* Si in fcc Cu (at the Σ3 (111)[11̄0] coherent twin STGB), dopant on Cu site, 3.01 dopant atoms/nm²: DFT-r2SCAN (remark: the solute's site lies off the boundary plane) smallest distance between an silicon atom and any copper atom 2.52 Å, Bader charge on the silicon solute 0.08 e, solute-induced expansion normal to the boundary (relative to the clean boundary) 0.02 Å